DFT results

evGW@r2SCAN gives monoclinic Ca₂LaNbO₆ (No. 12) a computed minimum direct band gap of 5.596 eV.
MACE-MPA-0 (machine-learned potential) gives cubic TiMnCoGa (No. 216) a longitudinal wave velocity of the polycrystalline aggregate of 5.845 km s⁻¹, a transverse acoustic velocity vT in polycrystalline form of 3.331 km s⁻¹ and an elastic-constant Debye temperature TD of 471.9 K.
r²SCAN gives Pb2Sn2Se3Te (P4mm) a hole effective mass mh* harmonically averaged over directions of 0.256 m0.
r²SCAN predicts that orthorhombic Zr₃AlO (No. 63) has a lattice parameter a of 3.390 Å, a b-axis lattice constant of 11.43 Å, a length of lattice vector c of 8.901 Å, a mass per unit volume of 6.098 g/cm³, a mean nearest-neighbour distance of 2.405 Å and a shortest Al nearest-neighbour distance of 2.828 Å.
SevenNet-0 (machine-learned potential) gives trigonal Ba₂SrZr₂HfO₉ (No. 164) a G_VRH of 89.25 GPa, a Young's modulus (Voigt–Reuss–Hill average) of 225.2 GPa, a stiffness matrix element C11 of 274.2 GPa, a stiffness matrix element C12 of 95.30 GPa, a stiffness matrix element C13 of 103.5 GPa and a stiffness matrix element C33 of 264.4 GPa.
HSE06 gives RbNaMnH6 (F-43m) (on the lattice of KNaMnH6) a largest local magnetic moment (spin contribution) of 3.227 μB.
r2SCAN+rVV10 gives orthorhombic HfCl₂ (No. 42) a volume per atom of 21 Å^3/atom.
GGA-PBEsol gives Au2Cu3 (I4/mmm) an electronic density of states near the Fermi level (within about 0.2 eV) of 0.291 states/eV per atom.
HSE06+D3 predicts that monoclinic C₃H₃BrN₂O₃ (No. 11) (+1% biaxial strain parallel to (001), zero out-of-plane strain) has a computed band gap Eg of 4.3 eV.
WC predicts that BaV2SnO6 (P4/mmm) has a magnetization M of 0.1 μB/atom.
r²SCAN gives rhombohedral In₃Te₄ (No. 166) an electronic density of states near the Fermi level (within about 0.2 eV) of 0.192 states/eV per atom.
r²SCAN gives monoclinic Ca₂Y₃TiO₈ (No. 8) (using the Ca₂Y₃LuO₈ cell parameters) an electronic density of states near the Fermi level (within about 0.4 eV) of 0.129 states/eV per atom.
PET-MAD-S 1.6+D3(BJ) (machine-learned potential) gives Hf3S5Te (P31m) a bulk modulus B of 32 GPa.
N12 predicts that Au3InSb2 (Cmcm) (+2% uniaxial strain along [100]) has a volume per atom of 23 Å^3/atom.
GGA-PBEsol gives trigonal MgSnCl₆ (No. 149) a lowest optical phonon frequency at Γ (imaginary shown as negative) of 88.40 cm-1, a direction-averaged optical dielectric constant of 3.871 and a n_avg (long-wavelength limit, mean over directions) of 1.967.
GGA-PBEsol gives orthorhombic Nb₆Cr₅Ni (No. 71) an electronic density of states near the Fermi level (within about 0.4 eV) of 0.946 states/eV per atom, a G_VRH of 66.65 GPa, a Young's modulus (Voigt–Reuss–Hill average) of 181.5 GPa, a νH of 0.361, a longitudinal wave velocity of the polycrystalline aggregate of 6.020 km s⁻¹ and a transverse acoustic velocity vT in polycrystalline form of 2.804 km s⁻¹.
MACE-MPA-0 (machine-learned potential) predicts that monoclinic CsSc₅S₈ (No. 12) has a volume per atom of 23 Å^3/atom.
HSE06 predicts that orthorhombic LaLu₂TaO₇ (No. 63) (biaxially strained by +1.5% in the (001) plane) has a computed minimum direct band gap of 5.283 eV and a median photon energy hν for optical transitions of 10.39 eV.
r2SCAN+D3(BJ) gives trigonal Au₂In₂Sb (No. 164) (biaxially strained by +2% in the (0001) plane) an electronic density of states near the Fermi level (within about 0.2 eV) of 0.394 states/eV per atom.
HSE06@PBE predicts that a sheet of Sb2S3 (on the lattice of Sb2Se3) has a VBM depth below vacuum of 5.9 eV.
BLYP predicts that TaCoNiAl (F-43m) has a formation enthalpy of -0.4 eV per atom.
TASK predicts that triclinic C₃₂H₂₂Br₂O₂ (No. 2) (at 2 GPa) has a computed minimum direct band gap of 3.267 eV.
LDA gives monoclinic TiSn₂NbSe₃S₅ (No. 6) an electronic density of states near the Fermi level (within about 0.4 eV) of 0.320 states/eV per atom.
r²SCAN gives LN-type ZnSnO₃ ([1-100] axis strained uniaxially by +3.6%) a hole effective mass mh* harmonically averaged over directions of 2.819 m0, an E_strained − E_unstrained of 10.26 meV per atom and a tension-positive uniaxial stress of 8.179 GPa.